Computed values

1. BaRuIrAs2 in I-4m2, (001) surface plane, slab: large: the study of adsorption in BEEF-vdW (on RPBE's structures) BEEF-vdW ensemble standard deviation of the CO adsorption energy 0.18 eV
2. Mo2AlB2 in I-4m2, (001) surface plane, slab: large: the study of adsorption in BEEF-vdW (on RPBE's structures) BEEF-vdW ensemble standard deviation of the CO adsorption energy 0.32 eV